Computed values

K2NiF4-type Rb2MgF4 in I4/mmm | r2SCAN | mass density 3.98 g/cm3 | decomposition energy (negative if stable) -9 meV per atom | cohesive energy per atom 4.33 eV per atom
ZrNbN2 in R-3m | r2SCAN | mass density 7.76 g/cm3 | decomposition energy (negative if stable) 100 meV per atom | electronic density of states at the Fermi level N(EF) 0.35 per eV per atom
AlGeTe3 in P-3m1 | r²SCAN+D4 | mass density 5.23 g/cm3 | decomposition energy (negative if stable) 116 meV per atom | electronic density of states at the Fermi level N(EF) 0.36 per eV per atom
PbGaO(BO3) in Pnma, orthorhombic | r2SCAN | mass density 6.79 g/cm3 | decomposition energy (negative if stable) -26 meV per atom | cohesive energy per atom 5.41 eV per atom
AlSeBr in Pmn2_1, orthorhombic | r²SCAN+rVV10 | mass density 3.73 g/cm3 | decomposition energy (negative if stable) -22 meV per atom | cohesive energy per atom 3.77 eV per atom [lab value: AlSeBr (monoclinic, P21/m): density = 2.98 g/cm³]
HfSb2 in P4/nmm, tetragonal | r2SCAN | mass density 9.64 g/cm3 | decomposition energy (negative if stable) 69 meV per atom | cohesive energy per atom 4.22 eV per atom | electronic density of states at the Fermi level N(EF) 0.37 per eV per atom
PdAgCd2 in Fm-3m, cubic | r2SCAN | mass density 10.27 g/cm3 | decomposition energy (negative if stable) 2 meV per atom | cohesive energy per atom 2.54 eV per atom | electronic density of states at the Fermi level N(EF) 0.29 per eV per atom
CoAs2O6 in P-31m, trigonal | r2SCAN | mass density 5.70 g/cm3 | decomposition energy (negative if stable) -38 meV per atom | cohesive energy per atom 4.37 eV per atom
NaWO3 in Im-3, cubic | r2SCAN | mass density 7.37 g/cm3 | decomposition energy (negative if stable) -2 meV per atom | cohesive energy per atom 5.81 eV per atom | electronic density of states at the Fermi level N(EF) 0.21 per eV per atom
NbRuAs in Ima2, orthorhombic | r2SCAN | mass density 9.71 g/cm3 | decomposition energy (negative if stable) 130 meV per atom | cohesive energy per atom 5.67 eV per atom | electronic density of states at the Fermi level N(EF) 0.63 per eV per atom
LiBaCl3 in Cmcm | r2SCAN | mass density 3.37 g/cm3 | decomposition energy (negative if stable) 42 meV per atom | cohesive energy per atom 4.06 eV per atom
Na2SnBi in P4/mmm, tetragonal | r²SCAN+rVV10 | mass density 5.82 g/cm3 | decomposition energy (negative if stable) 57 meV per atom | cohesive energy per atom 2.36 eV per atom | electronic density of states at the Fermi level N(EF) 0.40 per eV per atom
AlB2-type ScZn2 | r2SCAN | mass density 5.69 g/cm3 | decomposition energy (negative if stable) -32 meV per atom | cohesive energy per atom 2.73 eV per atom | electronic density of states at the Fermi level N(EF) 0.55 per eV per atom
K2Na2Se3S3 in P1, triclinic | r²SCAN+rVV10 | mass density 3.02 g/cm3 | decomposition energy (negative if stable) 21 meV per atom | cohesive energy per atom 3.02 eV per atom
half-Heusler TiIrSb in F-43m | r2SCAN | mass density 10.40 g/cm3 | decomposition energy (negative if stable) -234 meV per atom | cohesive energy per atom 5.72 eV per atom
DyTl2In in P4/mmm, tetragonal | r2SCAN | mass density 11.10 g/cm3 | decomposition energy (negative if stable) 13 meV per atom | electronic density of states at the Fermi level N(EF) 0.52 per eV per atom
Cd3(BO3)As in P63/mmc | r2SCAN | mass density 6.46 g/cm3 | decomposition energy (negative if stable) 121 meV per atom | cohesive energy per atom 3.86 eV per atom | electronic density of states at the Fermi level N(EF) 0.02 per eV per atom
Na2CN in R3m | r²SCAN+rVV10 | mass density 1.39 g/cm3 | decomposition energy (negative if stable) 251 meV per atom | cohesive energy per atom 3.82 eV per atom | electronic density of states at the Fermi level N(EF) 0.19 per eV per atom
Zr2Al4C5 in R-3m, rhombohedral | r²SCAN+rVV10 | mass density 4.42 g/cm3 | decomposition energy (negative if stable) 30 meV per atom | cohesive energy per atom 6.47 eV per atom | electronic density of states at the Fermi level N(EF) 0.17 per eV per atom
cubic Cs2NaLaBr6 | r²SCAN+rVV10 | mass density 4.00 g/cm3 | decomposition energy (negative if stable) 24 meV per atom | cohesive energy per atom 3.69 eV per atom [lab value: Cs2NaLaBr6 (elpasolite): density = 3.9 g/cm³ (approximate value, Ce-doped)]
Y3CdO in Pm-3m, cubic | r2SCAN | mass density 6.02 g/cm3 | decomposition energy (negative if stable) 1 meV per atom | cohesive energy per atom 4.71 eV per atom | electronic density of states at the Fermi level N(EF) 0.39 per eV per atom
TiAu2Cd in Fm-3m | r2SCAN | mass density 13.04 g/cm3 | cohesive energy per atom 3.47 eV per atom | electronic density of states at the Fermi level N(EF) 0.549 per eV per atom
TlNi2RhS4 in Fmm2, orthorhombic | PBEsol | mass density 5.20 g/cm3 | electronic density of states at the Fermi level N(EF) 0.60 per eV per atom
NaMnO4 in I4_1/a, tetragonal | r2SCAN | mass density 3.05 g/cm3 | cohesive energy per atom 4.08 eV per atom
SrTlInGa2 in I-4m2 | r2SCAN | mass density 7.12 g/cm3 | decomposition energy (negative if stable) 66 meV per atom | cohesive energy per atom 2.75 eV per atom | electronic density of states at the Fermi level N(EF) 0.16 per eV per atom
AgAsS in Pnma, orthorhombic | r2SCAN | mass density 5.08 g/cm3 | decomposition energy (negative if stable) 17 meV per atom | cohesive energy per atom 3.02 eV per atom
CsBr2Cl in P4/nmm, tetragonal | r²SCAN+rVV10 | mass density 3.14 g/cm3 | cohesive energy per atom 2.42 eV per atom
RbLiI2 in Pna21 | r2SCAN | mass density 3.46 g/cm3 | decomposition energy (negative if stable) 34 meV per atom | cohesive energy per atom 2.74 eV per atom
CrSeBr in P4_2/mmc, tetragonal | r2SCAN | mass density 4.92 g/cm3 | decomposition energy (negative if stable) 28 meV per atom | cohesive energy per atom 3.38 eV per atom
Pd2SnWS4 in I-42m, tetragonal | r²SCAN+rVV10 | mass density 6.45 g/cm3 | decomposition energy (negative if stable) 298 meV per atom | cohesive energy per atom 4.51 eV per atom
Cs2TlHgBr2Cl4 in I4/mmm, tetragonal | r²SCAN+rVV10 | mass density 4.97 g/cm3 | decomposition energy (negative if stable) 26 meV per atom | cohesive energy per atom 2.73 eV per atom | electronic density of states at the Fermi level N(EF) 0.12 per eV per atom
TaSeF3 in Cmc21 | r²SCAN+rVV10 | mass density 5.66 g/cm3 | decomposition energy (negative if stable) 146 meV per atom | cohesive energy per atom 5.34 eV per atom